First-principles data

Crystal & Space group & Case & Method & Remark & E$_{surf}$ [J/m2] \\
\hline
Ni-Cu-Al compound NiCu$_{4}$Al$_{2}$ & R3m & (11$\bar{2}$0) surface plane, 4.0 Å thick film & LDA & doubtful: it includes the strain energy of another functional's geometry & 2.18 \\
zirconium silicide Zr$_{2}$Si & I4/mmm & (100) surface plane, 7.7 Å thick film & SG4 & doubtful: it includes the strain energy of another functional's geometry & 2.12 \\
Sc-Au-Ag compound ScAuAg & P4/nmm & (100) surface plane, 5.3 Å thick film & r²SCAN & - & 1.64 \\
Ni-Cu compound Ni$_{3}$Cu & P4/mmm & (110) surface plane, 7.0 Å thick film & GGA-PBEsol & - & 2.49 \\